With ωB97M-V/SMD//B3LYP-D4, we obtain for the first intermediate species in the splitting of the Mo–O linkage of MoO₂(OH)–OMoO₂OH (a molecular cluster model of MoO₃) by H₂SO₄ attack in water (3 further explicit waters, etchant at 1 mol/L, its parts already together, a path on which the metal first binds the new group; at this point: with the bond whole and a new group other than water on the metal) a Wiberg bond index (WBI) for the Mo-O bond to the departing group of 0.74, a partial charge on the central Mo from IAO population analysis of 1.87 e and an IAO charge on the leaving O of -0.74 e. With ωB97M-V/SMD//B3LYP-D4, we obtain for the third transition state in the aqueous cleavage of the Mo-O bond of MoO2(OH)-OMoO2OH (a cluster model of MoO3) by HF (6 further explicit waters, etchant at 1 mol/L, a path on which the metal first binds the new group; at this point: Mo-O breaks) a Wiberg bond index (WBI) for the Mo-O bond to the departing group of 0.08, a partial charge on the central Mo from IAO population analysis of 1.96 e and an IAO charge on the leaving O of -0.81 e.